crystal & case & functional & remark & result \\
\hline
Mg_6 on clean MgO(100) & lowest flat-lying form & r2SCAN+rVV10 & - & shortest Mg-Mg distance in the cluster 2.98 angstrom; shortest interatomic distance to O in the surface 2.20 angstrom; net Hirshfeld spin moment of the cluster 0.0 μB; binding energy of the cluster to the surface, relative to the free cluster in the same frozen geometry (positive if bound) 4.03 eV \\
Mg_4/h-BN monolayer & lowest flat-lying form & r2SCAN+rVV10 & - & shortest Mg-Mg distance in the cluster 3.10 angstrom; shortest interatomic distance to B in the surface 3.61 angstrom; net Bader charge of the cluster 0.18 e; net Hirshfeld spin moment of the cluster 0.0 μB; binding energy of the cluster to the surface, relative to the free cluster in the same frozen geometry (positive if bound) 0.58 eV \\
6-atom magnesium cluster on the bare (0001) face of β-Si3N4 & lowest heaped or upright form & r2SCAN+rVV10 & an atom lies within the surface; the surface is metastable, as it has a lower form & shortest Mg-Mg distance in the cluster 3.13 angstrom; shortest interatomic distance to N in the surface 2.05 angstrom; net Hirshfeld spin moment of the cluster 0.0 μB; binding energy of the cluster to the surface, relative to the free cluster in the same frozen geometry (positive if bound) 16.90 eV \\
Mg_4 on hydroxylated α-Al2O3(0001) (15.3 bridging OH nm⁻²) & lowest heaped or upright form & r2SCAN+rVV10 & may include a change of the surface itself & shortest Mg-Mg distance in the cluster 2.88 angstrom; shortest interatomic distance to O in the surface 2.08 angstrom; net Bader charge of the cluster 0.34 e; net Hirshfeld spin moment of the cluster 0.0 μB; binding energy of the cluster to the surface, relative to the free cluster in the same frozen geometry (positive if bound) 2.06 eV \\
Rh(111)-supported Mg2 cluster & lowest flat-lying form & DFT-PBEsol & - & shortest Mg-Mg distance in the cluster 3.33 angstrom; shortest interatomic distance to Rh in the surface 2.57 angstrom; net Bader charge of the cluster 2.36 e; net Hirshfeld spin moment of the cluster 0.0 μB; binding energy of the cluster to the surface, relative to the free cluster in the same frozen geometry (positive if bound) 5.20 eV \\